First-principles data

With RPBE//rev-vdW-DF2, we obtain for Al(C2H5)F2 adsorbed on Al-terminated Al3Ti(110) (remark: the same calculation in rev-vdW-DF2 missed its lab check on binding energies) a harmonic free energy of adsorption at 10 Pa and 200 °C of 0.23 eV, a harmonic free energy of adsorption at 10 Pa and 300 °C of 0.51 eV and a harmonic free energy of adsorption at 10 Pa and 400 °C of 0.79 eV.

With optB88-vdW//rev-vdW-DF2, we obtain for SiH3OH/Mo(110) (remark: the same calculation in rev-vdW-DF2 missed its lab check on binding energies; some starts fell apart, so it may be short-lived) a harmonic free energy of adsorption at 10 Pa and 200 °C of -1.17 eV, a harmonic free energy of adsorption at 10 Pa and 300 °C of -0.91 eV and a harmonic free energy of adsorption at 10 Pa and 400 °C of -0.65 eV.